Computed values

Task: estimate the LDA result for MoNb₉ in P4/mmm, tetragonal.
Answer: density of states within about 0.2 eV of the Fermi energy 1.377 states/eV per atom

Q: What does HSE06 give for BeZnGe2N4 in I-42m?
A: The calculated electronic band gap is 3.7 eV.

Q: What does r²SCAN+rVV10 give for AtI₇Zn₄ in Cm, monoclinic?
A: The calculated Eg (direct) is 1.846 eV.

Task: estimate the LDA result for CO in Pnma, orthorhombic (at a pressure of 0.5 GPa).
Answer: calculated electronic band gap 5.0 eV

Task: estimate the HSE06 result for AlBa₂Zn in Imm2, orthorhombic (-2.25% biaxial strain parallel to (100), zero out-of-plane strain) (remark: doubtful: the k-mesh, or the interpolation on it, may be too coarse).
Answer: density of states within about 0.2 eV of the Fermi energy 0.529 states/eV per atom, Fermi velocity averaged over the Fermi surface 4.357 10⁵ m/s and strain energy 7.189 meV/atom

Task: estimate the r²SCAN result for Pb₂S₃Sn in I4/mmm, tetragonal.
Answer: mass per unit volume 6.699 g/cm3, average nearest-neighbor distance 2.923 Å, lattice parameter a 4.190 Å, cell length c 17.77 Å and average of the 6 shortest interatomic distances from the Sn site 2.942 Å

Q: What does MS-PBEl give for Pb3Ge2O7 in R-3c (remark: doubtful: it includes the strain energy of another functional's geometry)?
A: The formation energy per atom is -1.4 eV/atom.

Task: estimate the PBEsol result for FeNi₃ in Pmmn, orthorhombic.
Answer: lattice parameter a 3.997 Å, lattice constant b 4.939 Å, cell length c 4.288 Å, mass per unit volume 9.099 g/cm3, average nearest-neighbor distance 2.450 Å and minimum first-shell distance around Ni 2.447 Å

Task: estimate the GFN1-xTB (tight binding) result for Pb3GeSe4 in R-3m.
Answer: V/N 24 Å³/atom

Task: estimate the HSE06 result for C₂LiNiO₆ in R-3, rhombohedral.
Answer: largest local magnetic moment (spin contribution) 1.469 μB

Task: estimate the LDA result for Cr₇V in I4/mmm, tetragonal (at a pressure of 4 GPa).
Answer: density of states within about 0.2 eV of the Fermi energy 0.613 states/eV per atom

Task: estimate the r²SCAN result for Cs₃F₆Sb in R3, rhombohedral (remark: doubtful).
Answer: directional harmonic mean hole mass ⟨1/mh*⟩⁻¹ 4.589 m0

Q: What does AM05 give for Mo₆Nb₂Ta in C2/m, monoclinic (uniaxial strain ∥ [100]: -4.5%, transverse dimensions constant)?
A: The calculated electronic band gap is 0.0 eV.

Task: estimate the PET-OMAD-S+D3(BJ) (machine-learned potential) result for BaCaSeTe in Cm, monoclinic.
Answer: transverse elastic wave velocity in the polycrystal 2.212 km/s and ΘD (elastic) 231.4 K

Q: What does HSE06 give for AsBiK₆ in P-6m2, hexagonal (under biaxial strain of -0.5% in the (10-10) plane)?
A: The cell length c is 10.59 Å, the mass per unit volume is 2.600 g/cm3, the average nearest-neighbor distance is 3.436 Å, the minimum first-shell distance around Bi is 3.466 Å, the longest Bi–X distance (X = first-shell neighbor) is 3.973 Å and the (10-10) out-of-plane strain is 0.349 %.

Q: What does PET-OMat-S (machine-learned potential) give for Ti2VAu in P4/mmm?
A: The V/N is 16 Å³/atom.

Q: What does PET-OMat-S (machine-learned potential) give for NaPb₂RbSb₂ in P3m1, trigonal?
A: The bulk modulus B is 16 GPa.

Q: What does PET-MAD-S 1.6 (machine-learned potential) give for B₇N₄P₃ in I-4m2, tetragonal (uniaxial [100] strain of +1%)?
A: The strain energy is 1.189 meV/atom and the axial stress under uniaxial loading (tensile positive) is 4.539 GPa.

Q: What does LDA give for alpha-Li₃N (under biaxial strain of +2.4% in the (0001) plane)?
A: The average high-frequency dielectric constant is 5.760 and the long-wavelength index of refraction (isotropic average) is 2.400.
Experimentally, unstrained Li3N (P6/mmm) has a refractive index of 2.12 (at 589 nm, only one index listed).

Q: What does rVV10 give for CHN in I4mm, tetragonal (at a pressure of 4 GPa)?
A: The minimum optical phonon frequency ω_min at the Γ point (imaginary modes negative) is 292.0 cm^-1.

Q: What does r²SCAN give for SiC in P-4m2 (-0.5% biaxial strain in the (001) plane)?
A: The density of states within about 0.2 eV of the Fermi energy is 0.233 states/eV per atom, the strain energy is 0.412 meV/atom and the avg. in-plane stress (+ = tension) is -1.457 GPa.

Q: What does BEEF-vdW give for Hf₃P₄Ti in P-6m2, hexagonal (remark: doubtful: it includes the strain energy of another functional's geometry)?
A: The formation energy per atom is -1.2 eV/atom.

Task: estimate the MACE-MPA-0 (machine-learned potential) result for HfN₄TiZr₂ in C2, monoclinic.
Answer: V/N 12 Å³/atom

Task: estimate the SevenNet-0 (machine-learned potential) result for Al₂Cu₃W in P6₃/mmc, hexagonal (remark: without LO-TO splitting).
Answer: top zone-centre optical mode 288 cm^-1